According to harmonic transition-state theory on RPBE//rev-vdW-DF2, the reaction N2O* → N2* + O* on Mo(110) precovered with 2.3 (EtCp) per nm² (1.75 nm² cell) has a log10 of the backward rate constant in site⁻¹ s⁻¹ at 300 °C and unit coverages of -9.1 and a log10 of the probability of reaction per impinging gas molecule at 300 °C, provided the layer does not block it of 0.0.